First-principles data

A (103) slab of Mg2Rh (I4/mmm) (terminated by Mg over Rh) was studied in r²SCAN, where its direction-averaged surface stress (tensile positive) equals 1.2 N/m.
A (001) slab of columbite copper niobate (terminated by O over O and O, from the bulk band edges) was studied in HSE, where its E_vac − E_CBM equals 4.33 eV.
Within r²SCAN, a (10-10) slab of MnBe2 (P63/mmc) (terminated by half a plane of Be over 2 Be and Mn2Be) is found to have a displacement of surface beryllium atoms away from the middle of the slab of -0.14 Å.
Within r²SCAN, a (0001) slab of Zr2Fe3Ge (P63/mmc) (terminated by Ge over Zr) is found to have an electron work function of 4.36 eV.